Simulation summary

r2SCAN+rVV10 run on dimerized Si(100)-(2×1) surface saturated with one H atom per dimer atom, reaction Si-H* + RuO4 → Si-(RuO4·H)*, supercell area of 1.18 nm² finished: H–O separation at the saddle point for the bond that forms = 1.94 Å, O–Si separation at the saddle point for the bond that forms = 2.24 Å, Si–H separation at the saddle point for the bond that breaks = 1.52 Å, lower bound on the imaginary frequency of the transition state = 118 cm⁻¹
r²SCAN run on amorphous form of InGaZnO₄, In atom (bonded to 6 O; 3.88 Å from the defect) at interstitial H (charge +1; as a hydroxyl; nearest metals Ga at 2.5 Å, In at 2.7 Å, In at 2.8 Å, Ga at 3.1 Å and In at 3.1 Å) (remark: not checked against measurements; a learned potential made the glass; without the cell's charged background, about 0.2 eV higher per unit of positive charge; with the core hole its sign may differ) finished: initial-state In 1s binding energy relative to the average for indium in the defect-free film = -0.14 eV, initial-state In 1s core-level binding energy shift relative to the same atom in the defect-free structure = -0.01 eV
dielectric-dependent range-separated hybrid r2SCAN run on freestanding InSe monolayer with one In vacancy (remark: the defect holds the carrier little better than the perfect sheet does; a lower state was found; such values missed their lab check) finished: ε(2+/+) − Ev = -0.14 eV, Ec − ε(2+/+) = 3.31 eV, ε(+2/+1) vs. vacuum = -7.08 eV
PBEsol ΔSCF on r2SCAN+rVV10 geometries run on clean RuAl(110) surface, surface Ru atom (bonded to 6 Al and 4 Ru, and to O of the adsorbate; 0.1 Å above the adsorbate-free surface's top heavy atom) beside reacted MoO2Cl2 (split into Cl2MoO (on Al and Ru) and O (on Al and Ru)), adsorbed at an areal density of 1.00/nm² (remark: its lab check passed, but had no case like this; other products may be lower) finished: Ru 3d5/2 binding energy shift relative to the substrate peak = 0.05 eV
HSE06 on r2SCAN geometries run on amorphous In-Ga-Zn oxide (In:Ga:Zn = 1:3:6), Zn atom (bonded to 4 O; 2.52 Å from the defect) at interstitial H (charge +1; as a hydroxyl; nearest metals Zn at 2.5 Å, In at 2.5 Å, Zn at 2.8 Å, In at 2.8 Å and Zn at 2.8 Å) (remark: such values missed their lab check; a learned potential made the glass; the sign means little, as η is near 1) finished: C_Q(⁶⁷Zn) = 28.1 MHz
r2SCAN+rVV10 run on BuPO3H2 adsorbed on amorphous SiO2 with 4.1 Si-CH3 per nm², coverage 0.69 per nm², intact (remark: one small patch, and a learned potential made the glass) finished: slab deformation energy = 0.13 eV, energy cost of distorting the adsorbate from its free geometry to its adsorbed geometry = 0.04 eV, adsorbate-slab interaction energy, excluding deformation energies = -1.13 eV, Ec^nl contribution to E_ads = -0.47 eV
HSE06 run on O vacancy with added H near the amorphous Al₂O₃/amorphous InGaZn₄O₇ interface, a-Al₂O₃ side of interface 1, d = 0.1 Å (remark: one site in one model; a nearby site is lower; a lower state of another sort isn't counted; a lower structure may be missing; not checked against measurements) finished: hydrogen binding energy (positive when bound, relative to the free atom) for EF at the bottom of the conduction band of amorphous InGaZn₄O₇ = 2.68 eV
LDA run on wurtzite AlN alloyed with Mg and Hf at 4.17% and 4.17% of the cation sites, respectively, σ = 0, single SQS configuration, Al₄₄Mg₂Hf₂N₄₈ (remark: the same calculation in HSE06 missed its lab check) finished: theoretical energy gap (counting any defect levels) = 3.9 eV
PBEsol ΔSCF on r2SCAN geometries run on monoclinic HfZrO₄ (Pc), W(Hf)–Oᵢ, polar orthorhombic phase, Hf and Zr in alternate (001) planes, charge +2, on the O site with 2 Zr at 2.04 to 2.16 Å and 1 Hf at 2.13 Å, atom: W with 7 O at 1.86 to 2.14 Å, part of the defect (remark: such values missed their lab check, which had only other elements) finished: W 4f core-level binding energy shift relative to substitutional W on the Hf site in charge state +2 = -0.08 eV
PBEsol run on Ge, Agᵢ, in the most stable geometry along its diffusion pathway (remark: the same calculation in r2SCAN missed its lab check) finished: relaxation volume at charge +1, Fermi level at the top of the valence band = 18.3 Å^3, relaxation volume at charge +1, Fermi level at the bottom of the conduction band = 25.4 Å^3
r2SCAN-D4//ωB97X-D3(BJ) run on gas-phase dissociative electron attachment e⁻ + InCl2(NHtBu) → InCl2⁻ + NHtBu (remark: not checked against measurements) finished: thermodynamic energy threshold E_thr at 0 K = -0.73 eV
ωB97M-V/SMD//B3LYP-D4 run on first transition state in the aqueous cleavage of the Si-O bond of Si(OH)2-O in the ring Si(OH)2O(SiH2O)4 (a cluster model of SiO2) by F⁻, 3 further explicit waters, etchant at 1 mol/L, associative path; at this point: Si-F forms finished: Wiberg bond index of the Si–O bond to the leaving group = 0.66, IAO atomic charge at the Si centre = 1.90 e, IAO partial charge of the leaving oxygen atom = -1.01 e, Wiberg bond order (WBO) of the forming silicon–fluorine bond = 0.23
PBE0-D3(BJ)//ωB97X-D3(BJ) run on gas-phase dissociative electron attachment e⁻ + Zn(OH)(dmap) → Zn(dmap) + OH⁻, dmap: 1-dimethylamino-2-propoxo (remark: not checked against measurements) finished: thermodynamic energy threshold E_thr at 0 K = 2.60 eV
LAK ΔSCF on r2SCAN geometries run on amorphous In-Ga oxide (In:Ga = 1:5), O atom (neighbours Ga at 1.84 Å (which has 4 O), Ga at 1.90 Å (5 O), Ga at 2.00 Å (5 O)), defect-free, quenched sample 2 (remark: not checked against measurements; a learned potential made the glass) finished: XPS chemical shift ΔEb of the O 1s level relative to its mean in the defect-free film = 0.00 eV
ωB97X-D3(BJ) run on gaseous InMe2(GeH3), name: (germyl)dimethylindium finished: In Hirshfeld charge = 0.52 e, Hirshfeld charge q(CH3) of each methyl ligand = -0.19 e, Hirshfeld charge on the germyl ligand = -0.14 e
r²SCAN run on amorphous InZnO_x (In/Zn = 1/3), Zn atom (bonded to 4 O; 3.46 Å from the defect) at an O vacancy holding one H (charge +1; as H on metal; the missing O was bonded to 1 In and 3 Zn; nearest metals Zn at 2.0 Å, Zn at 2.0 Å, In at 2.4 Å, Zn at 2.4 Å and Zn at 3.2 Å) (remark: not checked against measurements; a learned potential made the glass; without the cell's charged background, about 0.2 eV higher per unit of positive charge; with the core hole its sign may differ) finished: initial-state Zn 1s binding energy relative to the average for zinc in the defect-free film = 0.15 eV, initial-state Zn 1s core-level binding energy shift relative to the same atom in the defect-free structure = 0.06 eV
ωB97M-V/SMD//B3LYP-D4 run on aqueous cleavage of the Si-N bond of Si(NH2)3-N(SiH3)2 (a cluster model of silicon nitride) by acetic acid, associative pathway, 3 additional explicit waters, etchant concentration 1 mol/L (remark: this method missed its lab check) finished: free energy of the pre-reaction complex with respect to the isolated reactants at 25 °C = 3.4 kJ mol⁻¹, ΔG‡(TS1) vs. separated reactants (Si–O formation, 25 °C) = 43.4 kJ mol⁻¹, Gibbs energy change from the separated reactants to the first intermediate (adduct) at 25 °C = 9.5 kJ mol⁻¹, ΔG(TS2, 3 H transfers) vs. separated reactants at 25 °C = 51.2 kJ mol⁻¹, ΔG(IM2) relative to isolated reactants (adduct, T = 25 °C) = -43.2 kJ mol⁻¹, free-energy change at 25 °C on going from the isolated reactants to the third transition state (formation of the Si-O bond) = 4.8 kJ mol⁻¹
B2GP-PLYP-D3(BJ)//ωB97X-D3(BJ) run on the gas-phase dissociation SnMe3(OH) → SnMe2(OH) + CH3 (remark: not checked against measurements) finished: 0 K bond dissociation energy = 2.86 eV
TASK on r2SCAN geometries run on Cl-doped β-Ga₂O₃ (C2/m, 1.67% of O sites substituted, 9.5×10²⁰ cm⁻³), periodic array of neutral dopants, site beside 3 Ga (1 of them tetrahedral), at the undoped r2SCAN lattice, no spin-orbit coupling (remark: not checked against measurements) finished: number of free electrons per dopant atom = 1
HISS run on baddeleyite-type HfO₂, In(Hf), μ_tot(q = 0) = 1 μB, μ_tot(q = -1) = 0 μB (remark: the same atoms are lower as another defect; this method missed its lab check) finished: ε(0/-) − Ev = 1.06 eV, Ec − ε(0/-) = 5.52 eV
r2SCAN+rVV10//rev-vdW-DF2 run on the reaction cyclo[C(C(C)(CH3))CHCHC(CH)CHCH]* → cyclo[C(C(C)(CH3))CHCHC(C)CHCH]* + H* on Ru(10-11) (remark: not checked against measurements) finished: ΔEr (each adsorbed species calculated separately) = -0.23 eV
ωB97M-V without VV10//ωB97X-D3(BJ) run on gaseous FeBr(CO), name: bromo(carbonyl)iron finished: magnitude of the dipole moment = 3.44 D
rev-vdW-DF2 run on adsorbed cyclo-C(CHCH₂)CHCHCHCH on the (111) surface of rhodium (remark: this method missed its lab check) finished: E_f (vs. CH₄(g), H₂(g)) = 5.01 eV
optB88-vdW//rev-vdW-DF2 run on an adlayer of OH on W(110), 1.14 nm² cell finished: adlayer formation energy per adsorbate at 0.9/nm², with gaseous H₂O and H₂ as reference states = -1.34 eV, adlayer formation energy per adsorbate at 3.5/nm², with gaseous H₂O and H₂ as reference states = -1.35 eV, adlayer formation energy per adsorbate at 5.3/nm², with gaseous H₂O and H₂ as reference states = -1.36 eV, adlayer formation energy per adsorbate at 7.0/nm², with gaseous H₂O and H₂ as reference states = -1.36 eV, adlayer formation energy per adsorbate at 8.8/nm², with gaseous H₂O and H₂ as reference states = -1.34 eV, adlayer formation energy per adsorbate at 10.5/nm², with gaseous H₂O and H₂ as reference states = -1.33 eV
r2SCAN molecular dynamics run on bare Cu(111), one impact of a neutral 50 eV Ar atom, incident along the normal, aimed at a point 0.1 Å from the highest Cu atom, on a line that passes 0.10 Å from Cu at the top and 1.36 Å from Cu 2.1 Å below the top, slab at 0 K (remark: not checked against measurements; a longer run might end differently; one trajectory, not a mean) finished: number of the slab's bonds left broken (between the atoms that remain, after relaxing) = 11, number of new bonds in the slab (between the atoms that remain, after relaxing) = 11
HSE06 run on SiO₂ on (110) silicon (model 2), Si atom (bonded to 4 O at 1.61 to 1.65 Å; 4.7 Å from the defect's centre; 4.1 Å into the amorphous SiO2 from the interface) at a Si dangling bond (backed by three O) (charge 0; spin moment 1 μB; 3.5 Å into the amorphous SiO2 from the interface) in a stack (remark: one small model of the interface) finished: ground-state intrinsic atomic orbital (IAO) charge on the silicon atom = 1.83 e
rev-vdW-DF2 run on cyclo[CH(SiH₃)CHCHCHCH] in the adsorbed state on the silicon-terminated (10-11) facet of the hexagonal polymorph of MoSi₂ (remark: this method missed its lab check) finished: binding energy to the surface (negative if bound) = -1.19 eV, formation energy w.r.t. SiH₄(g) + CH₄(g) + H₂(g) = 4.80 eV
HSE06 run on rhombohedral BaTiO₃, B(Ba), chemical potentials referenced to the elemental phases (remark: not converged with the cell's size; not checked against measurements) finished: charge-state 0 formation energy (EF at the VB maximum) = 4.03 eV
r²SCAN run on P21/c-phase HfO₂ with an uncompensated oxygen-vacancy concentration of 1.56% of oxygen sites, epitaxially constrained to the polar phase's +2% biaxially strained (001) plane, in its own most stable orientation, Hf₃₂O₆₃ cell (remark: not checked against measurements) finished: mean static dielectric constant at fixed strain = 17.6, static relative permittivity perpendicular to the film, strain fixed, long and twofold axes in-plane = 20.2, one third of the trace of the optical dielectric tensor = 4.68, smallest principal static relative permittivity, strain-clamped = 14.8, second-largest principal static permittivity at constant strain = 17.8, largest eigenvalue of the static dielectric tensor at fixed strain = 20.3
PBE0-D3(BJ)/SMD//B3LYP-D4 run on aqueous Ge–Ge bond scission in the Ge model cluster Ge(GeH₃)₂(OH)–GeH₃ by HF, explicit solvation by 3 further H2O, 1 mol dm⁻³ etchant, direct mechanism involving no adduct, as an alternative to the lowest route found (remark: this method missed its lab check; rough, as a constrained structure stands in for a saddle; ωB97M-V's barriers for Ge and SiGe are far above those from measured etch rates) finished: overall free-energy barrier ΔG‡ (25 °C, largest climb from the reactants or any earlier minimum) = 139.5 kJ mol⁻¹
r2SCAN+rVV10 run on bare Ir(111), reaction MoO2Cl2 → MoOCl2* + O* (dissociative adsorption), 1.02 nm² cell (remark: not checked against measurements) finished: binding energy before reaction (negative if bound) = -1.53 eV, reaction energy ΔE, separated reactants → product = -1.53 eV, product energy referenced to the separated reactants, at the energetically preferred site found = -1.64 eV
B2GP-PLYP-D3(BJ)//ωB97X-D3(BJ) run on ClF⁺ formation from gas-phase ClOF (e⁻ + ClOF → ClF⁺ + O + 2e⁻) (remark: not checked against measurements) finished: thermodynamic energy threshold E_thr at 0 K = 14.13 eV